Calculations on C<sub>11</sub>H<sub>12</sub>ClO<sub>4</sub>P in #2 with r2SCAN+rVV10 yield an elastic constant (C11) of 29.0 GPa, an elastic constant (C12) of 8.3 GPa, an elastic constant (C13) of 10.1 GPa, an elastic constant (C22) of 22.4 GPa, an elastic constant (C23) of 9.1 GPa and an elastic constant (C33) of 18.9 GPa.